Calculated properties

crystal; symmetry; method; mean distance from the W site to its 12 nearest neighbours [Å]
W5Co2Ni5; C2/m; DFT-PBEsol; 2.612